Formula, Symmetry, Functional, Result, expt.
monoclinic CsBiSb, #12, r²SCAN+rVV10, density ρ 5.70 g cm⁻³; cohesive energy of the solid 2.44 eV per atom, -
rhombohedral Bi₂TeSeS, #160, r²SCAN+rVV10, density ρ 7.31 g cm⁻³; energy relative to the most stable decomposition products 24 meV atom⁻¹; cohesive energy of the solid 3.05 eV per atom, -
rhombohedral K₂NaCu₃P₂, #166, r²SCAN, density ρ 3.30 g cm⁻³; energy relative to the most stable decomposition products 81 meV atom⁻¹; cohesive energy of the solid 3.00 eV per atom, -
stannite Cu2HgGeS4, I-42m, r²SCAN, density ρ 5.52 g cm⁻³; energy relative to the most stable decomposition products -1 meV atom⁻¹; cohesive energy of the solid 3.37 eV per atom, "density = 5.53 g/cm³ (stannite, 300 K, X-ray)"
hexagonal LiPdH₂, #194, r²SCAN, density ρ 5.29 g cm⁻³; total density of states (TDOS) at EF 0.098 per eV per atom, -
orthorhombic Ba₂Ta₂O₇, #63, r²SCAN+rVV10, density ρ 7.77 g cm⁻³; energy relative to the most stable decomposition products 20 meV atom⁻¹; cohesive energy of the solid 7.08 eV per atom, -
rhombohedral UHfZr₂N₄, #160, r²SCAN, density ρ 10.82 g cm⁻³; energy relative to the most stable decomposition products 17 meV atom⁻¹; cohesive energy of the solid 7.16 eV per atom; total density of states (TDOS) at EF 0.39 per eV per atom, -
ThGe, Fm-3m, r²SCAN+rVV10, density ρ 9.04 g cm⁻³; energy relative to the most stable decomposition products -134 meV atom⁻¹; cohesive energy of the solid 6.11 eV per atom; total density of states (TDOS) at EF 0.24 per eV per atom, "density = 9.17 g/cm³ (NaCl type, X-ray)"
Pr3Mg2Au3Pb, Amm2, r²SCAN, density ρ 9.39 g cm⁻³; energy relative to the most stable decomposition products 5 meV atom⁻¹; total density of states (TDOS) at EF 0.58 per eV per atom, -
rhombohedral MgMo₂N₃, #166, r²SCAN, density ρ 7.31 g cm⁻³; cohesive energy of the solid 5.35 eV per atom; total density of states (TDOS) at EF 0.194 per eV per atom, -
tetragonal Ba₆CdSn₃Nb₂O₁₈, #87, r²SCAN, density ρ 6.78 g cm⁻³; energy relative to the most stable decomposition products 21 meV atom⁻¹; cohesive energy of the solid 5.60 eV per atom, -
triclinic Hg₂SnCl₆, #2, r²SCAN, density ρ 5.05 g cm⁻³; energy relative to the most stable decomposition products 18 meV atom⁻¹; cohesive energy of the solid 2.25 eV per atom, -
orthorhombic Cu₂ZnSnS₄, #31, r²SCAN, density ρ 4.60 g cm⁻³; energy relative to the most stable decomposition products 10 meV atom⁻¹; cohesive energy of the solid 3.61 eV per atom, "Cu2ZnSnS4 (tetragonal, I-4): density = 4.49 g/cm³ (directly measured density)"
monoclinic SrB₆O₁₀, #9, r²SCAN+rVV10, density ρ 2.32 g cm⁻³; cohesive energy of the solid 6.70 eV per atom, -
rock-salt CrS, -, r²SCAN, density ρ 4.33 g cm⁻³; energy relative to the most stable decomposition products 2 meV atom⁻¹; cohesive energy of the solid 4.11 eV per atom; total density of states (TDOS) at EF 0.38 per eV per atom, "CrS (phase not stated): density = 4.091 g/cm³ (x-ray), cohesive energy = 824 kJ/mol (heats of formation)"
tetragonal YPd₂Si₂, #139, r²SCAN, density ρ 7.01 g cm⁻³; energy relative to the most stable decomposition products -70 meV atom⁻¹; cohesive energy of the solid 5.31 eV per atom; total density of states (TDOS) at EF 0.42 per eV per atom, -
rhombohedral PdCuBe₃Al, #160, r²SCAN, density ρ 5.94 g cm⁻³; energy relative to the most stable decomposition products 1 meV atom⁻¹; cohesive energy of the solid 4.23 eV per atom; total density of states (TDOS) at EF 0.15 per eV per atom, -
rhombohedral Zr₃Al₂C₄, #166, GGA-PBE, density ρ 5.55 g cm⁻³; energy relative to the most stable decomposition products 58 meV atom⁻¹; cohesive energy of the solid 6.90 eV per atom; total density of states (TDOS) at EF 0.18 per eV per atom, -
LaSi2P6, Cmc21, r²SCAN+rVV10, density ρ 3.39 g cm⁻³; energy relative to the most stable decomposition products -17 meV atom⁻¹; cohesive energy of the solid 4.48 eV per atom, -
monoclinic K₃Cu₂AuAs₂, #12, r²SCAN+rVV10, density ρ 4.99 g cm⁻³; energy relative to the most stable decomposition products 2 meV atom⁻¹; cohesive energy of the solid 3.07 eV per atom, -
monoclinic Be₂VO₃F₃, #5, DFT-LDA, density ρ 2.60 g cm⁻³, -
monoclinic ordered Mg₀.₅Hg₀.₅P₂, #7, r²SCAN+rVV10, density ρ 4.23 g cm⁻³; cohesive energy of the solid 3.02 eV per atom, -
rhombohedral ordered Zr₀.₇₅Ti₀.₂₅N, #166, r²SCAN, density ρ 6.85 g cm⁻³; energy relative to the most stable decomposition products 36 meV atom⁻¹; total density of states (TDOS) at EF 0.34 per eV per atom, -
cubic NbNiTl, #216, r²SCAN+rVV10, density ρ 11.06 g cm⁻³; energy relative to the most stable decomposition products 224 meV atom⁻¹; cohesive energy of the solid 4.60 eV per atom, -